Calculated properties

When ordered TiAuAl0.75In0.25 (#44) is calculated with HSE06 hybrid DFT, the average volume per atom is 16.8 Å³/atom. We ran r2SCAN meta-GGA on Ni10AlIn5 (Immm) and found that its average volume per atom is 13.5 Å³/atom. When BaSrIn4P4 (P2/m) is calculated with r2SCAN meta-GGA, the average volume per atom is 27.3 Å³/atom. When Pd3PtAu2Zn2 intermetallic (#107) is calculated with r2SCAN meta-GGA, the average volume per atom is 15.1 Å³/atom. When K2Cu2SiC3 (I4mm) is calculated with r2SCAN meta-GGA, the average volume per atom is 25.6 Å³/atom. When Pd3NiSi3Ge (#6) is calculated with PET-OMat-S (machine-learned potential), the average volume per atom is 14.7 Å³/atom. When ordered Ba2HgAs0.5P1.5 (#8) is calculated with r2SCAN meta-GGA, the average volume per atom is 31.3 Å³/atom. When CuIrIn4 intermetallic (#123) is calculated with PET-MAD-S 1.6 (machine-learned potential), the average volume per atom is 21.2 Å³/atom. When the lanthanum aluminum sulfide La3AlS6 (#146) is calculated with OFR2, the average volume per atom is 24.8 Å³/atom. When the strontium lanthanum oxide Sr3La4O9 (#146) is calculated with GGA-PBEsol, the average volume per atom is 18.2 Å³/atom. When Sc2Au6In intermetallic (#12) is calculated with GGA-PBEsol, the average volume per atom is 18.1 Å³/atom. We ran r2SCAN meta-GGA on SrMg2Ag intermetallic (#63) and found that its average volume per atom is 27.0 Å³/atom. We ran PET-OMat-S (machine-learned potential) on the chromium nickel molybdenum boride CrNiMo2B2 (#30) and found that its average volume per atom is 10.7 Å³/atom. We ran PET-OMAD-S (machine-learned potential) on Pd3Au2In2Sn intermetallic (#160) and found that its average volume per atom is 18.7 Å³/atom. When ordered PbSnSe1.5Te0.5 (#38) is calculated with rVV10, the average volume per atom is 30.3 Å³/atom. We ran r2SCAN meta-GGA on ZrIrCoZn (F-43m) and found that its average volume per atom is 14.7 Å³/atom. When Cs4Pb4I9Br3 (Pm) is calculated with HSE06 hybrid DFT, the average volume per atom is 45.8 Å³/atom. When Ti5Co intermetallic (#194) is calculated with GGA-PBEsol, the average volume per atom is 15.5 Å³/atom. We ran GGA-PBEsol on Rh3Al intermetallic (#59) and found that its average volume per atom is 13.7 Å³/atom. We ran MACE-MPA-0 (machine-learned potential) on NiPtPd4Tl2 (Cmmm) and found that its average volume per atom is 16.8 Å³/atom. We ran GGA-PBEsol on the tin carbide Sn7C (#215) and found that its average volume per atom is 29.3 Å³/atom. When CdHg2SSeTe (Imm2) is calculated with Stillinger-Weber (force field), the average volume per atom is 28.6 Å³/atom. When Sn3Sb6Te7Se5 (P1) is calculated with r2SCAN+rVV10, the average volume per atom is 30.5 Å³/atom. When the copper silicide Cu8Si (#139) is calculated with PET-OMat-S (machine-learned potential), the average volume per atom is 11.9 Å³/atom.